Simulation summary

With MACE-MPA-0 (machine-learned potential), we obtain for orthorhombic O4 Si1 Sn1 (space group P21212) a G_VRH of 118.2 GPa, a Young's modulus E in the Hill approximation of 302.6 GPa, a Voigt-Reuss-Hill Poisson ratio ν_VRH of 0.280, an isotropic aggregate VP of 8.136 km s⁻¹, a shear sound speed (polycrystalline) of 4.498 km s⁻¹ and a Debye temperature from elastic constants of 692.9 K.
With SevenNet-l3i5 (machine-learned potential), we obtain for monoclinic Ba1 O1 Se1 Zn1 (space group Pm) a G_VRH of 11.08 GPa and a Young's modulus E in the Hill approximation of 30.61 GPa.